First-principles data

Formula; Case; Functional; Remark; Result
clean Ru(0001) surface; "reaction PhCOOH → C7H5O2* + H* (by C-H scission; PhCOOH = benzoic acid), 1.01 nm² periodic slab, gas held at 10 Pa"; transition-state theory on rev-vdW-DF2//r2SCAN+rVV10; "this method missed its lab check on sticking probabilities; assumes that the H is carried off; with estimated vibrations"; "log10 of the net rate per site in s⁻¹ at 150 °C, ignoring competing reactions 4.2; log10 of the net rate per site in s⁻¹ at 250 °C, ignoring competing reactions 4.3; log10 of the net rate per site in s⁻¹ at 350 °C, ignoring competing reactions 4.3; log10 of the net rate per site in s⁻¹ at 450 °C, ignoring competing reactions 4.2"
amorphous Al2O3 with 7.2 OH per 100 Å² of surface; "reaction O-H* + MoCl5 → O-MoCl4* + HCl at a full inhibitor layer of ethanol (bound by EtOH + OH* → C2H5O* + H2O; 5.4 per nm²), 1.11 nm² periodic slab, gas held at 10 Pa"; transition-state theory on optB88-vdW//r2SCAN+rVV10; "not checked against measurements; from a constrained structure, not a true saddle; one patch of a glass that a learned potential made; the slab has a lower form; with estimated vibrations"; "log10 of the net rate per site in s⁻¹ at 250 °C, ignoring competing reactions -11.5; log10 of the net rate per site in s⁻¹ at 400 °C, ignoring competing reactions -9.5; log10 of the net rate per site in s⁻¹ at 550 °C, ignoring competing reactions -8.2"
a-Si3N4 with 4.3 NH2/nm² and 4.3 NH/nm²; "reaction [CH3O3S]* + MoO2Cl2 → Cl* + [CH3O3S]MoO2Cl at a full inhibitor layer of methanesulfonic acid (bound by MeSO3H + NH2* → CH3SO3* + NH3; 3.4 per nm²), 1.16 nm² periodic slab, gas held at 10 Pa"; transition-state theory on optB88-vdW//r2SCAN+rVV10; "not checked against measurements; from a constrained structure, not a true saddle; its edge-sharing tetrahedra may be unusually reactive; one patch of a glass that a learned potential made; the slab has a lower form; with estimated vibrations"; "log10 of the net rate per site in s⁻¹ at 250 °C, ignoring competing reactions -16.3; log10 of the net rate per site in s⁻¹ at 400 °C, ignoring competing reactions -12.8; log10 of the net rate per site in s⁻¹ at 550 °C, ignoring competing reactions -10.6"
amorphous SiO2 with 4.1 OH per nm²; "reaction O-H* + Ru(EtCp)2 → O-Ru(EtCp)* + EtCpH (Ru(EtCp)2 = bis(ethylcyclopentadienyl)ruthenium) at a full inhibitor layer of butylphosphonic acid (bound by BuPO3H2 + OH* → PC4H10O3* + H2O; 3.4 per nm²), 1.45 nm² cell, gas at 10 Pa"; transition-state theory on optB88-vdW//r2SCAN+rVV10; "not checked against measurements; from a constrained structure, not a true saddle; one patch of a glass that a learned potential made; the final products' energy is unknown; the slab has a lower form; with estimated vibrations"; "log10 of the net rate per site in s⁻¹ at 150 °C, ignoring competing reactions -82.7; log10 of the net rate per site in s⁻¹ at 250 °C, ignoring competing reactions -67.6; log10 of the net rate per site in s⁻¹ at 350 °C, ignoring competing reactions -57.2"
bare Cu(111); "reaction HfCp(NMe2)3 → C11H22HfN3* + H* (by C-H scission; HfCp(NMe2)3 = (cyclopentadienyl)tris(dimethylamido)hafnium) at a full inhibitor layer of HCOOH (bound by HCOOH → CHO2* + ½ H2; 6.7 per nm²), 1.48 nm² cell, gas at 10 Pa"; transition-state theory on r2SCAN+rVV10; "not checked against measurements; an unconfirmed saddle; assumes that the H is carried off; the inhibitors move aside, over an unknown barrier; with estimated vibrations"; "log10 of the net rate per site in s⁻¹ at 150 °C, ignoring competing reactions 1.6; log10 of the net rate per site in s⁻¹ at 250 °C, ignoring competing reactions 0.8; log10 of the net rate per site in s⁻¹ at 350 °C, ignoring competing reactions 0.3"
clean Mo(110) surface; "reaction InMe3 → InMe2* + Me* (InMe3 = trimethylindium) at a full inhibitor layer of butanethiol (bound by BuSH → C4H9S* + ½ H2; 5.9 per nm²), 1.54 nm² periodic slab, gas held at 10 Pa"; transition-state theory on r2SCAN+rVV10; "not checked against measurements; a higher saddle may lie on the way; from a constrained structure, not a true saddle; the inhibitors move aside, over an unknown barrier; the product can fall back, so it assumes a further step that takes 1 s; with estimated vibrations"; "log10 of the net rate per site in s⁻¹ at 150 °C, ignoring competing reactions -27.4; log10 of the net rate per site in s⁻¹ at 250 °C, ignoring competing reactions -25.0; log10 of the net rate per site in s⁻¹ at 350 °C, ignoring competing reactions -23.3"
bare TiN(100); "reaction Ru(dmbd)(CO)3 → Ru(dmbd)(CO)2* + CO* (Ru(dmbd)(CO)3 = tricarbonyl(2,3-dimethylbutadiene)ruthenium) at a full inhibitor layer of butanal (bound by butanal → C4H7O* + ½ H2; 5.6 per nm²), less one molecule per cell,, 1.78 nm² cell, gas at 10 Pa"; transition-state theory on optB88-vdW//r2SCAN+rVV10; "not checked against measurements; a higher saddle may lie on the way; a spectator ligand has slipped on or left its metal; a structure isn't fully relaxed; from a constrained structure, not a true saddle; its electronic state is in doubt; the product can fall back, so it assumes a further step that takes 1 s; with estimated vibrations"; "log10 of the net rate per site in s⁻¹ at 150 °C, ignoring competing reactions -29.2; log10 of the net rate per site in s⁻¹ at 250 °C, ignoring competing reactions -26.7; log10 of the net rate per site in s⁻¹ at 350 °C, ignoring competing reactions -25.1"
amorphous HfO2 with 6.7 OH per 100 Å² of surface; reaction O-H* + MoO2Cl2 → O-MoO2Cl* + HCl, 1.19 nm² periodic slab, gas held at 10 Pa; transition-state theory on HSE06-D3(BJ)//r2SCAN+rVV10; "r2SCAN+rVV10 missed its lab check on sticking probabilities; a lower path may exist; one patch of a glass that a learned potential made; with estimated vibrations"; "log10 of the net rate per site in s⁻¹ at 150 °C, ignoring competing reactions 4.2; log10 of the net rate per site in s⁻¹ at 250 °C, ignoring competing reactions 4.2; log10 of the net rate per site in s⁻¹ at 350 °C, ignoring competing reactions 4.2; log10 of the net rate per site in s⁻¹ at 450 °C, ignoring competing reactions 4.1"
amorphous WO3 with 4.1 OH per nm² (a model of tungsten's native oxide), carrying the product of O-H* + MoO2Cl2 → O-MoO2Cl* + HCl; reaction MoO2Cl* + H2 → (MoO2Cl·H2)* (with its H-H bond parted), 1.46 nm² periodic slab, gas held at 10 Pa; transition-state theory on HSE06-D3(BJ)//r2SCAN+rVV10; "not checked against measurements; a spin crossing wasn't calculated; one patch of a glass that a learned potential made; the path was followed in a higher electronic state; the precursor's own reaction is doubtful; the product can fall back, so it assumes a further step that takes 1 s; with estimated vibrations"; "log10 of the net rate per site in s⁻¹ at 150 °C, ignoring competing reactions -17.7; log10 of the net rate per site in s⁻¹ at 250 °C, ignoring competing reactions -13.8; log10 of the net rate per site in s⁻¹ at 350 °C, ignoring competing reactions -11.2; log10 of the net rate per site in s⁻¹ at 450 °C, ignoring competing reactions -9.3"
bare W(110); reaction ethanedithiol → C2H5S2* + H* (ethanedithiol = 1,2-ethanedithiol), 1.13 nm² cell, gas at 10 Pa; transition-state theory on r2SCAN+rVV10; "this method missed its lab check on sticking probabilities; an upper limit; no saddle was found"; "log10 of the net rate per site in s⁻¹ at 150 °C, ignoring competing reactions 4.4; log10 of the net rate per site in s⁻¹ at 250 °C, ignoring competing reactions 4.4; log10 of the net rate per site in s⁻¹ at 350 °C, ignoring competing reactions 4.3; log10 of the net rate per site in s⁻¹ at 450 °C, ignoring competing reactions 4.3"
amorphous Ta2O5 with 4.7 OH per 100 Å² of surface; reaction O-H* + Mo(cht)(CO)3 → O-Mo(CO)3(cht·H)* (Mo(cht)(CO)3 = tricarbonyl(cycloheptatriene)molybdenum), 1.27 nm² periodic slab, gas held at 10 Pa; transition-state theory on optB88-vdW//r2SCAN+rVV10; "r2SCAN+rVV10 missed its lab check on sticking probabilities; one patch of a glass that a learned potential made; the product can fall back, so it assumes a further step that takes 1 s; the saddle may be that of another motion; the slab has a lower form; with estimated vibrations"; "log10 of the net rate per site in s⁻¹ at 150 °C, ignoring competing reactions -6.0; log10 of the net rate per site in s⁻¹ at 250 °C, ignoring competing reactions -5.8; log10 of the net rate per site in s⁻¹ at 350 °C, ignoring competing reactions -7.2; log10 of the net rate per site in s⁻¹ at 450 °C, ignoring competing reactions -8.3"
amorphous TiO2 with 4.1 OH per nm²; "reaction [C6H6N]* + MoCl5 → Cl* + [C6H6N]MoCl4 at a full inhibitor layer of aniline (bound by aniline + OH* → C6H6N* + H2O; 2.7 per nm²), less one molecule per cell,, 1.46 nm² cell, gas at 10 Pa"; transition-state theory on optB88-vdW//r2SCAN+rVV10; "not checked against measurements; from a constrained structure, not a true saddle; in the adsorbed product the ligand only bridges to the surface; one patch of a glass that a learned potential made; the products lie above the transition state; the separated products may be too high; with estimated vibrations"; "log10 of the net rate per site in s⁻¹ at 250 °C, ignoring competing reactions 4.1; log10 of the net rate per site in s⁻¹ at 400 °C, ignoring competing reactions 4.1; log10 of the net rate per site in s⁻¹ at 550 °C, ignoring competing reactions 4.0"